{"formula": "cubic gallium monoarsenide", "case": "tin substituting for gallium (SnGa), net charge +1 e", "xc": "DFT-r2SCAN", "mean QTAIM charge q(As) of 4 atoms 2.6 Å from the centre of the defect [e]": -0.66, "mean QTAIM charge q(Ga) of 11 atoms 4.1 Å from the centre of the defect [e]": 0.67}
{"formula": "bare In0.5Ga0.5As (110) substrate", "case": "surface As atom (bonded to 2 Ga and In; 0.2 Å below the surface's top heavy atom; one of 3 alike)", "xc": "r²SCAN on r²SCAN+rVV10 geometries", "remark": "the alloy is an ordered stand-in", "ground-state Bader charge of As [e]": -0.63, "As Bader charge (core-hole state, incl. hole charge) [e]": -0.69}